Calculated properties

[HSE06 hybrid DFT] B3 AlSb, bismuth at the aluminum position: nearest-neighbor Bi-Sb distance (charge state +2) = 2.88 Å, Bi dopant offset from the lattice site at q = +2 = 0.11 Å, nearest-neighbor Bi-Sb distance (charge state +1) = 2.93 Å, Bi dopant offset from the lattice site at q = +1 = 0.04 Å